Simulation summary

Compound & Space group & Theory & Result \\
\hline
CrZr$_2$AsSe$_4$ & No. 12 & r²SCAN+rVV10 & energy of formation -1.22 eV per atom \\
FeRhAl$_2$ & No. 123 & DFT (r2SCAN) & shear modulus 100 GPa; Young's modulus 248 GPa \\
Tc4Os3Al & P2/m & DFT (r2SCAN) & net moment 0.00 μB per atom \\
CaAlSn & No. 194 & DFT (r2SCAN) & net moment 0.00 μB per atom \\